DFT results

MnO in Pa-3, transition: Néel | PBE+U linear response, mean field | Néel temperature in the mean-field approximation (linear response): 806 K
LuMn₂Te₅ in P4/nmm, No. 129, transition: Néel | r²SCAN linear response, mean field | Néel temperature in the mean-field approximation (linear response): 1034 K
TiReF₈ in Cmmm, No. 65, transition: Néel | r²SCAN linear response, mean field | Néel temperature in the mean-field approximation (linear response): 56 K
Cs₂NaWCl₆ in Fm3̄m, No. 225, transition: Néel | r²SCAN linear response, mean field | Néel temperature in the mean-field approximation (linear response): 14 K
CsVI₃ in P6₃/mmc, No. 194, transition: Néel | r²SCAN linear response | Néel temperature in the mean-field approximation (linear response): 291 K | linear-response Curie–Weiss temperature ΘCW: -251 K
BaCrO₃ in I4/mcm, No. 140 | r²SCAN linear response, mean field | Néel temperature in the mean-field approximation (linear response): 265 K
SrReO3 in R-3c | r²SCAN linear response, mean field | Néel temperature in the mean-field approximation (linear response): 1405 K
WF₃ in Pm3̄m, No. 221, transition: Néel | r²SCAN linear response, mean field | Néel temperature in the mean-field approximation (linear response): 704 K
BaMnZnAs₂ in I4̄m2, No. 119 | r²SCAN linear response, mean field | Néel temperature in the mean-field approximation (linear response): 573 K
perovskite KVF₃ | r²SCAN linear response, mean field | Néel temperature in the mean-field approximation (linear response): 195 K
Cs₃Co₂Fe₃O₁₀ in I4̄2d, No. 122 | r²SCAN linear response, mean field | Néel temperature in the mean-field approximation (linear response): 2256 K
Ba₃TiTc₂O₉ in Amm2, No. 38 | r²SCAN linear response, mean field | Néel temperature in the mean-field approximation (linear response): 1146 K